{"formula": "FeTiSnO6", "sg": "P2/m", "xc": "r²SCAN+U+rVV10", "calculated minimum vertical gap between the valence and conduction bands [eV]": 2.31}
{"formula": "Sn₅C", "sg": "Pm", "xc": "DFT-r2SCAN", "ρ_calc [g/cc]": 5.18, "energy relative to the most stable decomposition products [meV atom⁻¹]": 72, "E_coh [eV atom⁻¹]": 3.91, "DOS at the Fermi level [per eV per atom]": 0.06}
{"formula": "CuIr₂O₅", "sg": "P2₁", "xc": "DFT-r2SCAN", "atomic volume [Å^3/atom]": 10.6}
{"formula": "La4Al2O9", "sg": "P21/c", "case": "no spin", "xc": "DFT-r2SCAN", "atomic volume [Å^3/atom]": 15.8}
{"formula": "Ga₂TeSe₂", "sg": "I4₁md", "xc": "r²SCAN+rVV10", "ρ_calc [g/cc]": 4.99, "energy relative to the most stable decomposition products [meV atom⁻¹]": -10, "E_coh [eV atom⁻¹]": 3.39}
{"formula": "ScInO₃", "sg": "C2/m", "xc": "DFT-r2SCAN", "formation energy per atom [eV atom⁻¹]": -2.76}
{"formula": "Mg₄Si₂O₇(OH)₂·H₂O", "sg": "Imm2", "xc": "r²SCAN+rVV10", "ρ_calc [g/cc]": 2.30, "energy relative to the most stable decomposition products [meV atom⁻¹]": 75, "E_coh [eV atom⁻¹]": 5.19}
{"formula": "MnIrO₄", "sg": "I4₁md", "xc": "r²SCAN+U", "ρ_calc [g/cc]": 8.49, "DOS at the Fermi level [per eV per atom]": 0.305}